DFT results

crystal	method	result
I-42m Cu2HgSiTe4(001) on P4mm BaTiO3(100)	r2SCAN+rVV10	W_sep 0.595 J/m^2; shortest distance across the interface 1.93 Å; interface dipole 0.365 eV
hexagonal Ru(10-10)/β′-NbRu(111)	r2SCAN+rVV10	W_sep 5.21 J/m^2; shortest distance across the interface 2.47 Å; ΔΦ (Ru relative to NbRu) 0.441 eV
P42/nmc HfO2(001) on R-3c TeO3(01-12)	r2SCAN+rVV10	W_sep 2.78 J/m^2; shortest distance across the interface 1.90 Å; interface dipole -0.948 eV
P4/mmm K2PdCl4(100) on I-42d CuInSe2(101)	r2SCAN+rVV10	W_sep 0.181 J/m^2; shortest distance across the interface 3.23 Å; interface dipole -0.836 eV